* MgTaPd6 (P4/mmm, tetragonal), In atom occupying a Mg lattice site (In_Mg), 1 out of 4: DFT (r2SCAN) density of states within about 0.4 eV of the Fermi energy 0.381 states/eV per atom
* Ta3TiVC5 (R3m, rhombohedral): TM density of states within about 0.4 eV of the Fermi energy 0.353 states/eV per atom
* Ta2Nb2Ru (I4/mmm, tetragonal), Sc atom occupying a Ta lattice site (Sc_Ta), 1 out of 10: DFT (r2SCAN) density of states within about 0.4 eV of the Fermi energy 0.669 states/eV per atom
* ordered PtGe0.5Si0.5 (Pmma, orthorhombic): DFT-PBEsol density of states within about 0.4 eV of the Fermi energy 0.189 states/eV per atom
* Rh5GaS8 (F222), Se substituting for S (next to 1 Ga and 3 Rh), 1 in 16: DFT (r2SCAN) density of states within about 0.4 eV of the Fermi energy 0.341 states/eV per atom
* Cr2InSe4 (I41/amd, tetragonal): SCAN+rVV10 density of states within about 0.4 eV of the Fermi energy 0.340 states/eV per atom, near-E_F spin polarization 41.39 %, highest spin magnetic moment among all atomic sites 3.311 μB
* Mg9LaRh3 (P-1, triclinic), neutral Rh-on-Mg antisite (Rh_Mg) (next to 8 Mg and 2 Rh), 26 atoms per supercell: DFT-PBEsol density of states within about 0.4 eV of the Fermi energy 0.672 states/eV per atom
* PdNiGe (P4/nmm, tetragonal): vdW-DF3-opt1 density of states within about 0.4 eV of the Fermi energy 0.218 states/eV per atom
* Mg2Au4AgAl (R-3m, rhombohedral), neutral Mg vacancy (V_Mg), 32 atoms per supercell: vdW-DF2 density of states within about 0.4 eV of the Fermi energy 0.266 states/eV per atom
* AgInSbS4 (Imma, orthorhombic), P atom occupying a S lattice site (P_S) (next to 1 Ag, 1 In and 2 Sb), 1 out of 16: MS-PBEl density of states within about 0.4 eV of the Fermi energy 0.273 states/eV per atom
* TlMnVCl6 (P312, trigonal), neutral Cu interstitial (Cu_i), 27 atoms per supercell: DFT (r2SCAN) density of states within about 0.4 eV of the Fermi energy 0.217 states/eV per atom, near-E_F spin polarization 97.46 %, total spin moment m_s of the cell 22 μB, highest spin magnetic moment among all atomic sites 4.534 μB
* PdAgO3 (Cmmm, orthorhombic): hybrid DFT (HSE06) density of states within about 0.4 eV of the Fermi energy 0.290 states/eV per atom
* Ta3Pd2 (I4/mmm): r²SCAN+SOC density of states within about 0.4 eV of the Fermi energy 0.701 states/eV per atom
* HfNbMo2N4 (P3m1, trigonal): MS-PBEl density of states within about 0.4 eV of the Fermi energy 0.491 states/eV per atom
* Zr6CN (P-31c, trigonal): r²SCAN+rVV10 density of states within about 0.4 eV of the Fermi energy 0.814 states/eV per atom
* LiBa5Nb4O15 (R-3m, rhombohedral): vdW-DF3-opt2 density of states within about 0.4 eV of the Fermi energy 0.149 states/eV per atom
* FePt3Ni12 (I4/mmm, tetragonal): DFT (r2SCAN) density of states within about 0.4 eV of the Fermi energy 0.952 states/eV per atom, near-E_F spin polarization -67.70 %, highest spin magnetic moment among all atomic sites 3.262 μB
* Co3PdNi3 (R3), neutral Pd vacancy, 28-atom cell: DFT-PBEsol density of states within about 0.4 eV of the Fermi energy 1.205 states/eV per atom, near-E_F spin polarization -63.96 %, total spin moment m_s of the cell 28.92 μB, highest spin magnetic moment among all atomic sites 1.786 μB
* Sr3Pd4Bi2Sb2 (P-3m1, trigonal), In atom occupying a Bi lattice site (In_Bi), 1 out of 8: hybrid DFT (HSE06) density of states within about 0.4 eV of the Fermi energy 0.269 states/eV per atom
* ordered Ta0.5Nb0.5C (R3m, rhombohedral), neutral Nb vacancy (V_Nb), 28 atoms per supercell: DFT (r2SCAN) density of states within about 0.4 eV of the Fermi energy 0.239 states/eV per atom
* V3Cu2 (I4/mmm), Zn substituting for Cu, 1 in 10: BEEF-vdW density of states within about 0.4 eV of the Fermi energy 0.821 states/eV per atom
* Au5Ag4Zn4 (P-1, triclinic), neutral Zn vacancy (V_Zn), 26 atoms per supercell: hybrid DFT (HSE06) density of states within about 0.4 eV of the Fermi energy 0.260 states/eV per atom
* Hf4Ti2CN5 (P3m1), neutral Hf vacancy (site 4 of 4), 48-atom cell: hybrid DFT (HSE06) density of states within about 0.4 eV of the Fermi energy 0.234 states/eV per atom
* Ti2GaN (P63/mmc, hexagonal), Ag atom occupying a Ga lattice site (Ag_Ga), 1 out of 8: r²SCAN+SOC density of states within about 0.4 eV of the Fermi energy 0.425 states/eV per atom
* Pd5AuIn6 (P2/m), neutral C interstitial, 24-atom cell: DFT (LDA) density of states within about 0.4 eV of the Fermi energy 0.298 states/eV per atom
* BaGa3Al4 (P4/mmm), Ge substituting for Ga (8-fold site), 1 in 24: DFT-PBEsol density of states within about 0.4 eV of the Fermi energy 0.242 states/eV per atom
* La3CoBi (R-3m): hybrid DFT (HSE06) density of states within about 0.4 eV of the Fermi energy 0.729 states/eV per atom
* PtCu3 (Pm-3m, cubic): DFT (r2SCAN) density of states within about 0.4 eV of the Fermi energy 0.436 states/eV per atom
* ScTiPd2 (P4/mmm, tetragonal), neutral Sc-on-Pd antisite (Sc_Pd), 32 atoms per supercell: vdW-DF3-opt2 density of states within about 0.4 eV of the Fermi energy 1.178 states/eV per atom
* La2BiS (R-3m), Se substituting for S, 25% Se: rev-vdW-DF2 density of states within about 0.4 eV of the Fermi energy 0.428 states/eV per atom
* W2Sn2Te3S5 (P1): DFT (LDA) (remark: doubtful: the cells may differ in a second way, such as a distortion that only some of them made, so their differences needn't come from the stated change) density of states within about 0.4 eV of the Fermi energy 0.473 states/eV per atom
* Hf3Ta3NbC7 (P1, triclinic), Cl atom occupying a C lattice site (Cl_C) (site 4 of 7), 1 out of 14: rev-vdW-DF2 density of states within about 0.4 eV of the Fermi energy 0.296 states/eV per atom